Simulation summary

Task: estimate the HSE06 result for RbNbOBr₄ [C2].
Answer: calculated smallest direct band-gap energy Eg,dir 2.89 eV